Simulation summary

[DFT-r2SCAN] Si4C3NF in Pnma, (100) surface: γ_surf = 0.04 J/m^2
[r²SCAN+rVV10] Mn3MgTe4 (0 0 1) in P4/nmm, #129: γ_surf = 0.15 J/m^2
[DFT-r2SCAN] L12 Fe3Al in Pm-3m, (221) surface: γ_surf = 2.41 J/m^2
[DFT-r2SCAN] AlPt3O2 (0001) in P-3m1, #164: γ_surf = 1.37 J/m^2
[DFT-PBEsol] V8ReGe in P2/m, (21-1) surface: γ_surf = 2.72 J/m^2
[DFT-r2SCAN] B5O3N3 (0 1 0) in Cc, #9: γ_surf = 3.27 J/m^2
[DFT-r2SCAN] ScFe4Si2 in Pnnm, (010) surface: γ_surf = 2.18 J/m^2
[DFT-r2SCAN] RbBa5Nb2Te10 in I422, (101) surface: γ_surf = 0.30 J/m^2
[r²SCAN+rVV10] GaSe (0 3 1) in Pmn2_1, #31: γ_surf = 0.63 J/m^2
[r²SCAN+U] Mn2TiTcO6 in Pc, (110) surface: γ_surf = 1.30 J/m^2
[DFT-r2SCAN] OsAlCa2O6 (1 0 0) in P2_1/c, #14: γ_surf = 1.66 J/m^2
[r²SCAN+rVV10] GaInGe2Te (1 1 8) in I-4m2, #119: γ_surf = 0.72 J/m^2
[DFT-r2SCAN] BeCoW (1 0 0) in Imma, #74: γ_surf = 3.29 J/m^2
[DFT-r2SCAN] Sc4Ba3O9 (10-10) in P-31c, #163: γ_surf = 1.15 J/m^2
[DFT-r2SCAN] B2O3-I (10-11): γ_surf = 0.38 J/m^2; vs experiment: B2O3 (phase not stated): mean surface energy 0.096 J/m² (solid)
[DFT-r2SCAN] MnIr4Ga in P-6m2, (10-10) surface: γ_surf = 1.93 J/m^2